DFT results

## w-GaN:Sc with Sc at 16.7% of cation sites, zero pressure, one Ga40Sc8N48 SQS
r2SCAN+rVV10 results
remark: not checked against measurements
squared thickness-mode coupling factor k_t²: 4.3 %

## wurtzite Al0.83Sc0.17N with La on 4.17% of the cation sites, stress-free, one quasi-random Al38Sc8La2N48 cell
r²SCAN results
remark: the same calculation in r2SCAN+rVV10 missed its lab check
squared thickness-mode coupling factor k_t²: 9.3 %

## wz-AlN containing Mg and Zr at overall cation-site fractions of 25% and 25%, with the dopants arranged in unbroken columns along [0001], Al24Mg12Zr12N48 periodic cell, no epitaxial constraint, relaxed lattice
r²SCAN results
remark: the same calculation in r2SCAN+rVV10 missed its lab check
squared thickness-mode coupling factor k_t²: 19.5 %

## wurtzite AlN with Ga on 12.5% of the cation sites and Lu on 12.5% of the cation sites, stress-free, one quasi-random Al36Ga6Lu6N48 cell
r2SCAN+rVV10 results
remark: this method missed its lab check
squared thickness-mode coupling factor k_t²: 8.3 %

## w-ZnO:Be with Be at 25% of cation sites, (0001) film, -1% biaxial strain, one Zn36Be12O48 SQS
PBEsol results
remark: not checked against measurements
squared thickness-mode coupling factor k_t²: 3.1 %

## w-GaN:Lu with Lu at 16.7% of cation sites, (0001) film, 0% biaxial strain, one Ga40Lu8N48 SQS
PBEsol results
remark: not checked against measurements
squared thickness-mode coupling factor k_t²: 4.6 %

## ZnO (wurtzite), Mg content 25% of all cation sites, Mg in alternate (0001) layers only, Zn36Mg12O48 periodic cell, no epitaxial constraint, relaxed lattice
r2SCAN+rVV10 results
remark: not checked against measurements
squared thickness-mode coupling factor k_t²: 11.6 %

## wurtzite AlN with Y on 8.33% of the cation sites, (0001) film at +2% biaxial strain, one quasi-random Al44Y4N48 cell
LDA results
remark: the same calculation in r2SCAN+rVV10 missed its lab check
squared thickness-mode coupling factor k_t²: 16.6 %

## wurtzite polymorph of AlN with P substituting for 4.17 of every 100 anions, Al48P2N46 periodic cell, no epitaxial constraint, relaxed lattice
LDA results
remark: the same calculation in r2SCAN+rVV10 missed its lab check
squared thickness-mode coupling factor k_t²: 7.6 %

## AlN (wurtzite), Y content 25% of all cation sites, Y in alternate (0001) layers only, Al36Y12N48 periodic cell, no epitaxial constraint, relaxed lattice
HSE06 results
remark: the same calculation in r2SCAN+rVV10 missed its lab check
squared thickness-mode coupling factor k_t²: 7.9 %

## wurtzite AlN with Mg on 25% of the cation sites and Ta on 12.5% of the cation sites, (0001) film at -3% biaxial strain, one quasi-random Al30Mg12Ta6N48 cell
r²SCAN results
remark: the same calculation in r2SCAN+rVV10 missed its lab check
squared thickness-mode coupling factor k_t²: 4.6 %

## w-Al0.67Sc0.33N:La with La at 8.33% of cation sites, zero pressure, one Al28Sc16La4N48 SQS
LDA results
remark: the same calculation in r2SCAN+rVV10 missed its lab check
squared thickness-mode coupling factor k_t²: 19.7 %

## wz-AlN:Ga,Y with 4.17% Ga and 4.17% Y as percentages of all cation sites, zero pressure, one Al44Ga2Y2N48 SQS
LDA results
remark: the same calculation in r2SCAN+rVV10 missed its lab check
squared thickness-mode coupling factor k_t²: 8.5 %

## wurtzite Al0.67Sc0.33N with Ga on 33.3% of the cation sites, stress-free, one quasi-random Sc16Al16Ga16N48 cell
r²SCAN results
remark: the same calculation in r2SCAN+rVV10 missed its lab check
squared thickness-mode coupling factor k_t²: 13.1 %

## w-ZnO:Be with Be at 8.33% of cation sites, (0001) film, +1% biaxial strain, one Zn44Be4O48 SQS
r2SCAN+rVV10 results
remark: not checked against measurements
squared thickness-mode coupling factor k_t²: 10.0 %

## wz-AlN:Ca,Hf with 8.33% Ca and 8.33% Hf as percentages of all cation sites, (0001) film, +1% biaxial strain, one Al40Ca4Hf4N48 SQS
LDA results
remark: the same calculation in r2SCAN+rVV10 missed its lab check
squared thickness-mode coupling factor k_t²: 15.4 %

## wurtzite AlN with Si on 6.25% of the cation sites and compensating vacancies on 2.08% of the cation sites, (0001) film at -2% biaxial strain, one quasi-random Al44Si3N48 cell
r2SCAN+rVV10 results
remark: this method missed its lab check
squared thickness-mode coupling factor k_t²: 3.9 %

## wz-GaN:Be,Ti with 4.17% Be and 4.17% Ti as percentages of all cation sites, zero pressure, one Ga44Be2Ti2N48 SQS
PBEsol results
remark: not checked against measurements
squared thickness-mode coupling factor k_t²: 1.4 %

## w-GaN:Sc with Sc at 37.5% of cation sites, zero pressure, one Ga30Sc18N48 SQS
r²SCAN results
remark: not checked against measurements
squared thickness-mode coupling factor k_t²: 10.2 %

## wurtzite GaN with Li on 4.17% of the cation sites and Ti on 8.33% of the cation sites, stress-free, one quasi-random Ga42Ti4Li2N48 cell
PBEsol results
remark: not checked against measurements
squared thickness-mode coupling factor k_t²: 1.7 %

## wz-AlN:Mg,Zr with 8.33% Mg and 8.33% Zr as percentages of all cation sites, (0001) film, 0% biaxial strain, one Al40Mg4Zr4N48 SQS
r²SCAN results
remark: the same calculation in r2SCAN+rVV10 missed its lab check
squared thickness-mode coupling factor k_t²: 10.3 %

## w-GaN:La with La at 16.7% of cation sites, (0001) film, -2% biaxial strain, one Ga40La8N48 SQS
PBEsol results
remark: not checked against measurements
squared thickness-mode coupling factor k_t²: 1.1 %

## w-AlN:Gd with Gd at 16.7% of cation sites, (0001) film, 0% biaxial strain, one Al40Gd8N48 SQS
r2SCAN+rVV10 results
remark: this method missed its lab check
squared thickness-mode coupling factor k_t²: 7.6 %

## w-Al0.67Sc0.33N:Y with Y at 16.7% of cation sites, (0001) film, 0% biaxial strain, one Al24Sc16Y8N48 SQS
PBEsol results
remark: the same calculation in r2SCAN+rVV10 missed its lab check
squared thickness-mode coupling factor k_t²: 31.4 %